| Compound | Space group | Theory | Result |
|---|---|---|---|
| Sc$_3$ZrPd$_4$ | R$\bar{3}$m | r2SCAN | electric field gradient V$_{zz}$ at Zr 0.58 ×10²¹ V/m²; asymmetry parameter η of the Zr EFG tensor 0.00; Zr NQCC (absolute value) 2.45 MHz; highest ν$_{NQR}$(Zr) 0.736 MHz |
| ScZr$_2$ | C2/c | r2SCAN | volume 23.7 Å3/atom |